Calculated properties

TaBeB in Pnma by DFT (r2SCAN) => volumetric mass density 10.98 g/cm³, ΔE vs. competing phases 178 meV atom⁻¹, cohesive energy of the solid 6.53 eV atom⁻¹, N(E_F) 0.09 per eV per atom
K4MnAsCl3 in P4/nmm, tetragonal by DFT-PBE => volume per atom 30 Å³ per atom